Simulation summary

With PBEsol, we obtain for the band of the O-H stretch of OH bonded to Si (one mode per cell) at the reacting site before the step B-O-H* + HfCl4 → B-O-HfCl3* + HCl (earlier: BCl3 binds at O-H and loses Cl as HCl, then H2O replaces the grafted group's Cl with OH, releasing HCl (twice)) on hydroxylated α-cristobalite SiO2(101) (single silanols, 4.9 OH/nm²) (1.6 nm² surface cell) (remark: not checked against measurements) a surface-normal component of the infrared intensity per cell of 16 km/mol.